Calculated properties

Crystal & System & Method & Remark & Result \\
\hline
SnF4(001) surface & reaction Sn(SCH3)* + F* + CH3SH(g) → Sn(SCH3)2* + HF(g) at a top Sn atom (originally bonded to 6 F), A = 1.65 nm² per surface cell & r2SCAN+rVV10 & not checked against measurements; a state may be metastable & reaction energy of the ligand's uptake 0.28 eV \\
cleavage of AlI4* into AlI3* + I* on a D0₂₃ ZrAl3(110) slab terminated by Al & - & harmonic transition-state theory on rev-vdW-DF2 & this method missed its lab check on barriers; no saddle, as the path falls straight to the products & log10 of the forward rate constant in s⁻¹ (200 °C) 12.3; log10 of the forward rate constant in s⁻¹ (300 °C) 12.4; log10 of the forward rate constant in s⁻¹ (400 °C) 12.4; log10 of the backward rate constant in s⁻¹ (300 °C, per site at unit coverages) 0.4 \\
tetragonal rutile SnO2 & Sr substitutional on Sn (SrSn), μi = μi(pure element) for every species & HSE06 & not checked against measurements & formation energy with Fermi level at valence band top (charge 0) 3.98 eV \\
Al(C2H5)3 adsorbed on the PF3-precovered (2.2 nm⁻²), Al/Co-terminated CoAl(110) surface & lateral cell area: 0.91 nm² & r2SCAN+rVV10//rev-vdW-DF2 & the same calculation in rev-vdW-DF2 missed its lab check on clean surfaces; an adsorbed state may be short-lived; it may split as it lands; the slab's lower magnetic state isn't used & adsorption energy (negative if bound) -1.52 eV; change in adsorption energy from the clean surface (positive if weaker) 0.37 eV \\